Simulation summary

Compound	Case	Method	Remark	Interatomic distance between bonded O and Si atoms [Å]	O–Hf(ads) bond length [Å]	d(H···A) of the H-bond accepted from O [Å]
amorphous SiO2 with 4.1 OH per nm²	surface O atom (bonded to Si, and to Hf of the adsorbate; accepting an H bond from O; 0.6 Å below the adsorbate-free surface's top heavy atom) beside the adsorbed product of the step O-H* + O-Hf(NEtMe)3* → (O)2Hf(NEtMe)2* + HNEtMe (earlier: Hf(NEtMe)4 binds at O-H and loses NEtMe as HNEtMe), coverage 0.69 per nm²	r²SCAN+rVV10	one small patch, and a learned potential made the glass; the surface is metastable, as it has a lower form; the product may have lower forms	1.61	2.03	2.01